1. Si(100)-(2×1):H,OH in which every dimer carries one OH and one H and every OH sits on the same side of the row, etch step (*Si)2(*SiH)Si(OH) + HBr(g) → (*Si)2(*SiH)SiBr + H2O(g) (HBr replacing OH), surface area of 1.18 nm² per cell: RPBE//r2SCAN+rVV10 (remark: not checked against measurements) adsorption energy before reaction (negative if bound) -0.08 eV, energy change of reaction, separated reactants to products after desorption -0.24 eV, ΔE_rxn (separated reactants → adsorbed products, before desorption) -0.23 eV, desorption energy of the volatile product -0.02 eV